Computed values

According to hybrid DFT (HSE06), Pd₂Te₃Se [C2/m] has a calculated band gap of 0.0 eV. At the r²SCAN + SOC level, Li(NH3)BH4 [Pnma] shows a valence spin splitting of 0.00 meV, a valence spin splitting coefficient α of 0.00 eV Å, a conduction spin splitting of 0.00 meV and a conduction spin splitting coefficient α of 0.00 eV Å. At the DFT (r2SCAN) level, Ba₂AuZn₄Al₃ intermetallic [P4̄m2] shows an absorption of a small sphere in water (400 to 700 nm) of 20 μm²/μm³ and an absorption of a small sphere in water (700 to 1350 nm) of 5.5 μm²/μm³. At the DFT (r2SCAN) level, Nb12Sn3Ge [Pmmm] shows a plasma frequency of 2.89 eV, a rms Fermi velocity of 2.06 ×10⁵ m/s, a resistivity times mean free path of 13.7 ×10⁻¹⁶ Ω m², a lowest plasma frequency of 2.86 eV, a highest plasma frequency of 2.94 eV and a resistivity times mean free path along best axis of 13.6 ×10⁻¹⁶ Ω m². According to DFT (r2SCAN), Y₂ScS₃ (yttrium scandium sulfide) [P3̄m1] has a shear modulus of 51.1 GPa, a Young's modulus of 131 GPa, a Poisson ratio of 0.28, a density of 4.42 g/cm³, a hydrostatic bulk modulus of 101 GPa and a universal anisotropy index of 2.2. According to DFT (r2SCAN), Sc₅Ru₆Si (scandium ruthenium silicide) [Immm] has a resistivity times mean free path along worst axis of 24.7 ×10⁻¹⁶ Ω m². According to DFT (r2SCAN), Cs₂PdC₂ (cesium palladium carbide) [P3̄m1] has an electrons per atom (filled shells, Cs 5p) of 6.0, a band centre from the valence band top (filled shells, Cs 5p) of -9.22 eV, an electrons per atom (filled shells, Pd 4d) of 9.3, a band centre from the valence band top (filled shells, Pd 4d) of -1.52 eV, an electrons per atom (filled shells, C 2p) of 3.3 and a band centre from the valence band top (filled shells, C 2p) of -3.13 eV. According to DFT (r2SCAN), La₂Zn₆Ge₃ (lanthanum zinc germanide) [P6̄2m] has an absorption of a small sphere in water (400 to 700 nm) of 9.2 μm²/μm³ and an absorption of a small sphere in water (700 to 1350 nm) of 2.4 μm²/μm³.